Calculated properties

We ran r²SCAN on BaCu(PO4)F (P212121) (remark: without LO-TO splitting) and found that its top zone-centre optical mode is 1119 cm-1.